wet-chemical scission of the germanium silicate model compound GeF₃–OSi(OH)₃ at its Ge–O bond by aqueous H₂O₂ along a pathway that conserves the O–O bond, 3 further explicit waters, etchant at 1 mol/L, associative path by LC-ωPBE-D3(BJ)/SMD//B3LYP-D4 (remark: this method missed its lab check; no saddle was found, so a constrained structure stands in for it) → Gibbs free energy change at 25 °C from the separated reactants to transition state 1 (Ge-O bond-forming step) 20.8 kJ mol⁻¹
perovskite (CaTiO₃)_8 containing 1 substitutional Ce at Ti positions, stress-free, space group P1, pseudocubic axes a ≤ b ≤ c, single domain at 0 K and fixed strain by PBEsol (remark: the same calculation in r2SCAN+rVV10 missed its lab check; the cell is polar, so this may be a frozen ferroelectric's response; r2SCAN+rVV10 overestimates undoped CaTiO3's permittivity) → avg. static dielectric constant κ 65.1, static dielectric constant ε0 in the a direction 69.1, b-axis static dielectric constant 66.6, c-axis static κ 59.6
a-In-Zn-O (cation ratio In:Zn = 1:3), Zn atom (bonded to 4 O; 3.78 Å from the defect) at an O vacancy with one H 3.4 Å away (charge -1; as H on metal; the missing O was bonded to 4 Zn; the metals nearest to the vacant site are In at 1.8 Å, Zn at 1.9 Å, Zn at 1.9 Å, Zn at 2.7 Å and Zn at 3.1 Å) by r²SCAN (remark: such values missed their lab check; a learned potential made the glass; it may ionize in a larger cell; metals trap two of the electrons, and in HSE06 such forms are almost never as stable as charge +1; the sign means little, as η is near 1) → zinc-67 quadrupolar coupling C_Q 12.5 MHz, EFG asymmetry parameter η 0.93
θ-aluminium oxide, (N_O + Si_Al) complex, in its lowest form at each charge by r²SCAN (remark: not checked against measurements) → relaxation volume ΔV_rel of the 0 charge state -0.5 Å³, rate of change of formation energy with (001) in-plane biaxial tensile strain at charge 0 -15 meV/%, formation energy change per unit tensile strain under [100] uniaxial stress, defect charge 0 -29 meV/%
Ge dangling bond back-bonded to three Ge atoms near the GeO₂/Ge(001) interface, 1.5 Å into the Ge from interface 2, total charge 0, reaction: Ge-H + H′2 → Ge-H′ + HH′ by RPBE (remark: one path at one site in one model; not checked against measurements) → forward activation energy 1.66 eV, reverse reaction barrier 1.64 eV, total-energy change from initial to final state 0.02 eV
amorphous InGaZnO_x (In/Ga/Zn molar ratio 10/1/1), O atom (bonded to 2 In, 1 Ga and 1 Zn; 2.75 Å from the defect) at an O vacancy holding one H (charge -1; as H on metal; the missing O was bonded to 2 In and 1 Ga; nearest metals In at 1.6 Å, In at 2.1 Å, Ga at 2.4 Å, Zn at 3.6 Å and In at 3.9 Å) by LAK on r2SCAN geometries (remark: such values missed their lab check; a learned potential made the glass; it may ionize in a larger cell; metals trap two of the electrons, and in HSE06 such forms are almost never as stable as charge +1) → nuclear quadrupole coupling constant C_Q of ¹⁷O 2.09 MHz
amorphous-phase ZrO₂, reaction Zr-O + CH3OH → Zr-OCH3 + H-O of one molecule with one Zr-O bond, at one 2.18 Å bond picked for a low product, with the attacked Zr bonded to 6 O, and the leaving O to 4 Zr at angles of 100°, 103° and 106° to the bond by PBE0-D3(BJ) on r2SCAN+rVV10 geometries (remark: the same calculation in r2SCAN+rVV10 missed its lab check on reaction energies; a learned potential made the glass; other bonds change too; the search is unsure in glasses with a metal; the attacked bond doesn't fully break) → reaction energy ΔE referenced to the isolated molecule and the bare glass, negative if favorable -0.22 eV
In₂O₃ with an amorphous structure, O atom (bonded to 4 In; to 3 In without the defect; 3.34 Å from the defect) at an O vacancy holding two H (charge 0; as two H on metals; the missing O was bonded to 3 In; nearest metals In at 2.2 Å, In at 2.3 Å, In at 2.4 Å, In at 3.2 Å and In at 3.2 Å) by r²SCAN (remark: not checked against measurements; a learned potential made the glass; with the core hole its sign may differ) → initial-state O 1s core-level shift (CLS) from the mean O binding energy in the defect-free film 0.12 eV, defect-induced initial-state shift in the O 1s binding energy of the same atom 0.09 eV
a-In-Ga-O (cation ratio In:Ga = 3:1), O atom (of a hydroxyl; neighbours In at 2.20 Å (which has 5 O), In at 2.24 Å (6 O), In at 2.27 Å (6 O); H at 1.017 Å; 1.02 Å from the defect) at an O vacancy holding two H (charge +2; as one H on metal and a hydroxyl; the missing O was bonded to 4 In; nearest metals In at 2.2 Å, In at 2.2 Å, In at 2.2 Å, In at 2.7 Å and In at 3.8 Å) by r²SCAN (remark: not checked against measurements; a learned potential made the glass; without the cell's charged background, about 0.2 eV higher per unit of positive charge; with the core hole its sign may differ) → initial-state O 1s core-level shift (CLS) from the mean O binding energy in the defect-free film 0.70 eV, defect-induced initial-state shift in the O 1s binding energy of the same atom 0.80 eV
reaction CuH* + H* → Cu* + H2* on Al/Cu-terminated η2-CuAl(001) (axes b < c < a) by optB88-vdW//rev-vdW-DF2 (remark: the same calculation in rev-vdW-DF2 missed its lab check; the saddle is only one stage's, and another may be higher; a lower minimum lies just before the saddle; DFT didn't follow the whole path) → ΔE‡ from the separately adsorbed reactants 1.01 eV
the reaction Al(CH3)2Cl* → Al(CH3)2* + Cl* on Al-terminated RuAl(100) precovered with 2.5 acac per nm², 1.61 nm² cell, acac: acetylacetonate by optB88-vdW//rev-vdW-DF2 (remark: the same calculation in rev-vdW-DF2 missed its lab check on clean surfaces' barriers; the saddle has no imaginary mode on a rigid slab; it binds differently on the clean surface; the clean surface's cell may differ in width) → ΔEa,app (covered − clean), with gas-phase reference states 0.38 eV
gas-phase addition Mo((CH3)3CN)2Cl2 + SiH4 → MoH(SiH3NC(CH3)3)((CH3)3CN)Cl2 by transition-state theory with Eckart tunneling on ωB97M-V//ωB97X-D3(BJ) (remark: not checked against measurements; may be far slower at low pressure) → log10 of the reaction efficiency k/k_coll at 100 °C in the high-pressure limit -16.8, log10 of the reaction efficiency k/k_coll at 200 °C in the high-pressure limit -14.4, log10 of the reaction efficiency k/k_coll at 300 °C in the high-pressure limit -12.7, log10 of the reaction efficiency k/k_coll at 400 °C in the high-pressure limit -11.6